Calculated properties

Within PET-OMAD-S (machine-learned potential), rock-salt SnAs (Fm-3m) (at 2 GPa) is found to have a volume of 23 Å³/atom. cubic perovskite CaFeO3 (Pm-3m) was studied in r²SCAN, where its volume equals 11 Å³/atom. Within PBEsol, Ga₄Al₃As₃Sb₄ (R3m) is found to have a volume of 26 Å³/atom. Within r²SCAN, V₃Ag (Cmmm) is found to have a volume of 14 Å³/atom. Na₂TaBiO₆ (R3) (-1.6% biaxial strain in the (0001) plane) was studied in PET-OMat-S (machine-learned potential), where its volume equals 13 Å³/atom. Within LDA, VIr₂Ga (Fm3̄m) is found to have a volume of 14 Å³/atom. Within HISS, Sr2BiI (R-3m) is found to have a volume of 41 Å³/atom. Sb₄Te₄SeS₃ (P1) was studied in PBEsol, where its volume equals 28 Å³/atom.